First-principles data

crystal & symmetry & functional & result \\
\hline
BaCu2SiSe3S & P1 & r2SCAN+rVV10 & S-site V$_{zz}$ 9.43 ×10²¹ V/m²; S-site field-gradient asymmetry parameter 0.61; S quadrupolar coupling constant C$_{Q}$ (absolute value) 15.8 MHz; max. NQR freq. (S) 8.38 MHz \\
pinchite (Cl$_{2}$Hg$_{5}$O$_{4}$) & - & r2SCAN & O-site V$_{zz}$ -9.78 ×10²¹ V/m²; O-site field-gradient asymmetry parameter 0.46; O quadrupolar coupling constant C$_{Q}$ (absolute value) 6.05 MHz; max. NQR freq. (O) 1.75 MHz; Cl-site V$_{zz}$ 2.45 ×10²¹ V/m²; Cl-site field-gradient asymmetry parameter 0.63 \\